Simulation summary

Crystal, System, Method, Remark, Result
O interstitial in a TiN(111)/amorphous HfO2/TiN(111) stack with 5.2 additional O per nm², "2.5 angstrom beneath interface no. 1 within the electrode, 8.6×10¹³ per square centimetre", LAK, one site in one model; only metastable here; includes a wider rearrangement of the stack; not checked against measurements, "defect formation energy for electrons exchanged with the electrode Fermi level, with respect to O2 molecules 1.39 eV"
chlorine on oxygen's site in a stack of monoclinic ZrO2(010) sandwiched between TiN(001) electrodes, "at interface 1, 2.3 Å away from the last atomic plane of the electrode, bonded to 1×Ti and 2×Zr, 9.2×10¹³ cm⁻²", r2SCAN meta-GGA, one site in one model; includes another atom's leaving its site; not checked against measurements, "ΔE_f at the gate-electrode Fermi level, Cl2 and O2 molecules as references 4.33 eV"